When a surface Hf atom (bonded to 4 O, 2 F and H, and to C of the adsorbate; 1.0 Å below the adsorbate-free surface's top heavy atom) beside intact adsorbed ZnEt2 on fluorinated monoclinic HfO2(001) with 7.6 × 10¹⁴ bridging F atoms/cm² (at a coverage of 0.95/nm²) is calculated with r2SCAN+rVV10 (remark: one of several forms of this termination; the surface is metastable, as it has a lower form), the shortest Hf-O bond distance is 1.98 Å, the d_max(Hf–O) is 2.28 Å, the length of the Hf–F bond is 2.13 Å, the length of the Hf–H bond is 2.34 Å and the bond length between surface Hf and adsorbate C is 2.64 Å.